{"compound": "iodine adatom layer on the CoSi2(110) surface exposing both cobalt and silicon", "system": "in-plane cell area 1.21 nm²", "method": "rev-vdW-DF2", "work function at a coverage of 5.8 per nm² [eV]": 4.82, "q_Bader per adsorbate (average, 5.8 nm⁻²) [e]": -0.27, "work function at a coverage of 6.6 per nm² [eV]": 4.88, "q_Bader per adsorbate (average, 6.6 nm⁻²) [e]": -0.26, "work function at a coverage of 7.4 per nm² [eV]": 4.86, "q_Bader per adsorbate (average, 7.4 nm⁻²) [e]": -0.26}
{"compound": "TiN(111), with a full layer of O in the places of the next N, after adsorbing 19.4 F per nm²", "system": "surface area of 0.93 nm² per cell", "method": "rev-vdW-DF2//r²SCAN+rVV10", "remark": "a rebuilt layer, which a real surface needn't reach", "vacuum level relative to the Fermi level [eV]": 7.37, "work function change upon surface modification [eV]": 1.56}
{"compound": "an adlayer of CH3O on Si-terminated C49-TiSi2(021) (axes a < c < b)", "system": "1.36 nm² cell", "method": "rev-vdW-DF2", "remark": "the surface itself rearranges; at best metastable in rev-vdW-DF2", "work function at a coverage of 11.8 per nm² [eV]": 2.30, "q_Bader per adsorbate (average, 11.8 nm⁻²) [e]": -0.83}
{"compound": "(010) face of orthorhombic NiSi (Pnma, b shortest), initially bare, with iodine adsorbed at an areal density of 3.5 atoms nm⁻²", "system": "surface area of 1.13 nm² per cell", "method": "RPBE//r²SCAN+rVV10", "remark": "a rebuilt layer, which a real surface needn't reach; the starting surface has a lower form", "vacuum level relative to the Fermi level [eV]": 4.42, "work function change upon surface modification [eV]": -0.12}
{"compound": "initially bare Al(111), after adsorbing 4.8 I per nm²", "system": "0.83 nm² cell", "method": "r²SCAN+rVV10", "remark": "this method missed its lab check on level shifts", "vacuum level relative to the Fermi level [eV]": 4.99, "work function change upon surface modification [eV]": 0.80}
{"compound": "TiAl", "space_group": "P4/mmm, No. 123", "system": "suspended 0.78 nm diameter [001]-oriented nanowire, indices of the four-atom cell, 12 atoms per repeat, as Al6Ti6", "method": "RPBE on rescaled r²SCAN geometries", "remark": "this method missed its lab check on elements' work functions", "workfunction ϕ [eV]": 3.33}
{"compound": "HCOO* on Mo(110)", "system": "in-plane cell area 1.12 nm²", "method": "rev-vdW-DF2", "work function at a coverage of 0.9 per nm² [eV]": 4.68, "q_Bader per adsorbate (average, 0.9 nm⁻²) [e]": -1.27, "work function at a coverage of 2.7 per nm² [eV]": 4.44, "q_Bader per adsorbate (average, 2.7 nm⁻²) [e]": -1.28, "work function at a coverage of 3.6 per nm² [eV]": 4.33, "q_Bader per adsorbate (average, 3.6 nm⁻²) [e]": -1.28}
{"compound": "pseudomorphic vanadium on aluminum (110)", "system": "3-layer film", "method": "r²SCAN+rVV10", "vacuum level relative to the Fermi level [eV]": 4.02, "d_min between first-ML atoms and substrate Al [angstrom]": 2.69, "absolute Hirshfeld spin moment per atom of the top layer [μB]": 2.19, "top-layer εd relative to EF [eV]": 0.81}